| compound | system | functional | remark | total electron-impact ionization cross section at 10 eV [Å²] | total electron-impact ionization cross section at 12 eV [Å²] | total electron-impact ionization cross section at 15 eV [Å²] | total electron-impact ionization cross section at 20 eV [Å²] | total electron-impact ionization cross section at 30 eV [Å²] | total electron-impact ionization cross section at 50 eV [Å²] |
|---|---|---|---|---|---|---|---|---|---|
| gaseous ScO(OH) | name: hydroxooxoscandium | binary-encounter-Bethe (BEB) theory on G0W0 levels//ωB97X-D3(BJ) | not checked against measurements | 0.0565 | 0.747 | 1.98 | 3.73 | 5.91 | 7.86 |